Simulation summary

hybrid DFT (HSE06) predicts that WZn3O6 (R-3) has an atomic volume of 11.1 A^3/atom.
DFT (r2SCAN) predicts that PbLuCuSe2S (Pnma) has an atomic volume of 23.7 A^3/atom.